{"compound": "YAuSi", "space_group": "P63mc", "system": "(11-20) surface, 10.6 Å film", "method": "HISS+SOC", "calculated band-gap energy [eV]": 0.00}
{"compound": "MoPd12", "space_group": "Im-3", "method": "MEAM (force field)", "longitudinal wave velocity of the polycrystalline aggregate [km/s]": 4.585, "transverse elastic wave velocity in the polycrystal [km/s]": 2.001, "θD from elastic constants [K]": 270.2}
{"compound": "Ba1 In1 Pd1", "space_group": "P-62m", "system": "(10-10) facet, 20.1 Å film", "method": "HSE06", "electronic DOS in a window of about ±0.2 eV centered on the Fermi energy [states/eV per atom]": 0.423}
{"compound": "Ir2 La6 Rh1 Ru1", "space_group": "R3", "system": "neutral Rh self-interstitial, 30-atom cell, from the pure elements", "method": "MACE-MPA-0 (machine-learned potential)", "formation energy E_f [eV]": -0.77}